DFT-r2SCAN run on Ba6HfO8 (space group Fm-3m) finished: ρ = 6.02 g/cc, decomposition energy (negative if stable) = 67 meV/atom, energy of cohesion = 5.76 eV per atom
r2SCAN+rVV10 run on CuHgZnAlTe4 (space group I-4) finished: ρ = 6.20 g/cc, decomposition energy (negative if stable) = 6 meV/atom, energy of cohesion = 2.91 eV per atom
DFT-r2SCAN run on Mg2ZrH6 (space group P-3m1), spin-unpolarized finished: ρ = 3.03 g/cc, energy of cohesion = 2.92 eV per atom, N(E_F) = 0.085 per eV per atom
r2SCAN+U run on TiV2O4 (space group Pnma) finished: ρ = 4.41 g/cc, decomposition energy (negative if stable) = 69 meV/atom